Computed values

DFT-PBEsol gives the (100) surface of Pd2Au8Ag (C2/m) (14.0 Å film) (remark: doubtful) a N(E) within ~0.2 eV of EF of 0.360 states/eV per atom.
DFT (LDA) gives a (100) slab of Sc₂YSb₃ (#139) (thickness t = 6.3 Å) (remark: doubtful) a N(E) within ~0.2 eV of EF of 0.552 states/eV per atom.
DFT-PBEsol gives Rh7Al3 (C2/m) a N(E) within ~0.2 eV of EF of 0.769 states/eV per atom.
MS1 gives La2Pd4InAl (P-3m1) a N(E) within ~0.2 eV of EF of 0.501 states/eV per atom.
DFT-PBEsol predicts that a (112̄0) slab of Nb₂BAs (#194) (thickness t = 8.4 Å) has a N(E) within ~0.2 eV of EF of 0.617 states/eV per atom.
hybrid DFT (HSE06) gives GaPtMg₂Sr (#107) a N(E) within ~0.2 eV of EF of 0.440 states/eV per atom.
hybrid DFT (HSE06) predicts that NiNbGe (#139) has a N(E) within ~0.2 eV of EF of 0.519 states/eV per atom.
DFT (LDA) predicts that a (111) slab of Ti₃Sb (#221) (thickness t = 7.1 Å) has a N(E) within ~0.2 eV of EF of 1.465 states/eV per atom.
MS-PBEl predicts that a (101̄0) slab of Ag₃Y₃Si₂Ge (#189) (thickness t = 6.0 Å) has a N(E) within ~0.2 eV of EF of 0.382 states/eV per atom.
HISS predicts that the (11-20) surface of RuCo3 (P-6m2) (5.1 Å film) has a N(E) within ~0.2 eV of EF of 0.216 states/eV per atom, a spin polarisation in the vicinity of the Fermi level of -9.95 % and a maximum local spin moment of 2.085 Bohr magnetons.
LDA+SOC predicts that a (010) slab of Fe₃Si₄ (#12) (thickness t = 3.6 Å) has a N(E) within ~0.2 eV of EF of 0.979 states/eV per atom, a maximum local spin moment of 1.963 Bohr magnetons and a highest atom-resolved orbital moment mL in absolute value of 0.074 Bohr magnetons.
r2SCAN+SOC predicts that CuRhZrSi₂ (#119) has a N(E) within ~0.2 eV of EF of 0.469 states/eV per atom.
hybrid DFT (HSE06) predicts that a (101̄0) slab of InCuPd₂Sc₄ (#166) (thickness t = 6.8 Å) has a N(E) within ~0.2 eV of EF of 0.524 states/eV per atom.
HSE12 predicts that the (100) surface of SrMnGe (P4/nmm) (4.0 Å film) has a N(E) within ~0.2 eV of EF of 0.255 states/eV per atom, a spin polarisation in the vicinity of the Fermi level of 12.11 % and a maximum local spin moment of 4.140 Bohr magnetons.
optB86b-vdW predicts that Fe₃As (#194) has a N(E) within ~0.2 eV of EF of 0.992 states/eV per atom, a spin polarisation in the vicinity of the Fermi level of -21.44 % and a maximum local spin moment of 1.955 Bohr magnetons.
DFT-PBEsol gives a (010) slab of Al₅WTi₆ (#65) (thickness t = 6.2 Å) a N(E) within ~0.2 eV of EF of 1.366 states/eV per atom.
DFT (r2SCAN) gives a (112̄0) slab of GaPt₂Y (#194) (thickness t = 10.8 Å) a N(E) within ~0.2 eV of EF of 0.445 states/eV per atom.
rev-vdW-DF2 predicts that Pt₅YMg₄ (#123) has a N(E) within ~0.2 eV of EF of 0.251 states/eV per atom.
DFT-PBEsol gives a (11-20) film of Co2Ni7 (about 8 Å thick ({211} on the underlying cubic axes), with Fe for the outermost Ni) a N(E) within ~0.2 eV of EF of 1.250 states/eV per atom, a spin polarisation in the vicinity of the Fermi level of -70.26 % and a maximum local spin moment of 2.863 Bohr magnetons.
SOGGA predicts that the (001) surface of Sc5Sb4Se (Immm) (10.1 Å film) has a N(E) within ~0.2 eV of EF of 0.418 states/eV per atom.
DFT (r2SCAN) predicts that a (110) slab of In₂PdSc (#12) (thickness t = 11.2 Å) has a N(E) within ~0.2 eV of EF of 0.653 states/eV per atom.
r2SCAN+rVV10 predicts that a (100) slab of NiSc₃C₄ (#71) (thickness t = 3.4 Å) has a N(E) within ~0.2 eV of EF of 0.501 states/eV per atom.
DFT-PBEsol predicts that a (100) slab of AlTi₄ (#74) (thickness t = 4.4 Å) has a N(E) within ~0.2 eV of EF of 1.978 states/eV per atom.
r2SCAN+rVV10 gives AuPdSrAs₂ (#129) a N(E) within ~0.2 eV of EF of 0.280 states/eV per atom.
DFT (LDA) gives Al₄NiY₂Si₂ (#139) (remark: doubtful) a N(E) within ~0.2 eV of EF of 0.366 states/eV per atom.
HISS gives a (0001) slab of Al₄Ni₂Co (#166) (thickness t = 19.4 Å) a N(E) within ~0.2 eV of EF of 0.122 states/eV per atom.
DFT (r2SCAN) predicts that a (112̄0) slab of SnSc₄C₂Se (#187) (thickness t = 6.8 Å) has a N(E) within ~0.2 eV of EF of 0.191 states/eV per atom.
DFT (LDA) predicts that the (110) surface of Au3Ag2 (I4/mmm) (8.1 Å film) (remark: doubtful) has a N(E) within ~0.2 eV of EF of 0.277 states/eV per atom.
r2SCAN+rVV10 predicts that Co₄RuZr₅ (#123) has a N(E) within ~0.2 eV of EF of 0.516 states/eV per atom, a spin polarisation in the vicinity of the Fermi level of 59.29 % and a maximum local spin moment of 1.484 Bohr magnetons.
hybrid DFT (HSE06) predicts that the (100) surface of Ni2AuIn2 (P4/mbm) (13.7 Å film) has a N(E) within ~0.2 eV of EF of 0.390 states/eV per atom.
DFT (LDA) predicts that NiCaGe (#129) has a N(E) within ~0.2 eV of EF of 0.724 states/eV per atom.
DFT (r2SCAN) predicts that the (110) surface of Zr3Fe2Cu (P4/mmm) (4.4 Å film) (remark: doubtful) has a N(E) within ~0.2 eV of EF of 0.862 states/eV per atom.